DFT results

Sc4RuAg3 in P4/mmm was studied in r2SCAN, where its average volume per atom equals 19 Å³/atom. Zn3Ge3P3SbAs2 in Cm was studied in MACE-MPA-0 (machine-learned potential), where its average volume per atom equals 23 Å³/atom.